Ru4Nb3C6 (R-3m) | PET-OMAD-S (machine-learned potential) | elastic constant C44: 5.44 GPa | Poisson's ratio (Hill average): 0.439
Zn₂Cr₄CAs (P3̄m1) | r2SCAN meta-GGA (remark: doubtful) | elastic constant C44: 57.74 GPa | Poisson's ratio (Hill average): 0.261 | longitudinal speed of sound in a polycrystal: 4.758 km/s | transverse speed of sound in a polycrystal: 2.707 km/s | elastic Debye temperature: 374.7 K
barium iron tantalate (P4/mmm) | MACE-MPA-0 (machine-learned potential) (remark: not the ground state) | elastic constant C44: 84.39 GPa | Poisson's ratio (Hill average): 0.260 | longitudinal speed of sound in a polycrystal: 5.868 km/s | transverse speed of sound in a polycrystal: 3.344 km/s | elastic Debye temperature: 459.7 K
Al₆CrZr (P4/mmm) | MACE-MPA-0 (machine-learned potential) | elastic constant C44: 94.58 GPa | Poisson's ratio (Hill average): 0.218 | longitudinal speed of sound in a polycrystal: 7.575 km/s | transverse speed of sound in a polycrystal: 4.547 km/s | elastic Debye temperature: 595.4 K